{"formula": "As2Te5", "sg": "C2/m, no. 12", "xc": "mBEEF", "near-Fermi-level density of states (DOS, window half-width ≈ 0.2 eV) [states/eV per atom]": 0.077}